Simulation summary

crystal; space group; theory; DOS near E_F (about ±0.2 eV) [states/eV per atom]
YCo2B2; I4/mmm, #139; HSE; 0.239